ruthenium aluminide (RuAl) (Pm-3m), Mn dissolved, element-rich limits at μi = μi(pure element) or where a vacancy formation energy reaches zero, other compounds neglected by PBEsol on r2SCAN geometries (remark: the same calculation in r2SCAN missed its lab check; this route is in doubt) => equilibrium activation energy Q for diffusion via Ru vacancies in the Ru-rich limit, measured from its lowest-energy site 4.73 eV, Q (V_Al mechanism, equilibrium, Ru-rich, from the most stable site) 6.75 eV, Q (V_Ru mechanism, equilibrium, Al-rich, from the most stable site) 2.82 eV, equilibrium activation energy Q for diffusion via Al vacancies in the Al-rich limit, measured from its lowest-energy site 9.85 eV